| Formula | Case | Functional | Remark | Result |
|---|---|---|---|---|
| an N dangling bond (backed by two Si) near the interface of Si2N2O on Si(001) | 3.2 Å into the amorphous Si2N2O from interface 2, total charge 0, reaction: N• + H2 → N-H + H | DFT-HSE06 | one path at one site in one model; only one step of a longer route, starting from an intermediate; not checked against measurements | TS energy referenced to the separated reactants, neutral dangling bond and gas-phase H2 0.56 eV; final-state energy relative to the isolated neutral dangling bond and gas-phase H2 -0.36 eV |
| a Si dangling bond (backed by two C and one O) near the interface of SiO2 on 3C-SiC(001) | 0.8 Å into the 3C-SiC from interface 1, total charge 0, reaction: Si• + H2 → Si-H + H | LC-ωPBE | one path at one site in one model; may include a change elsewhere in the stack; the same calculation in HSE06 missed its lab check | TS energy referenced to the separated reactants, neutral dangling bond and gas-phase H2 1.58 eV; reaction energy at infinite separation of reactants and products 0.99 eV |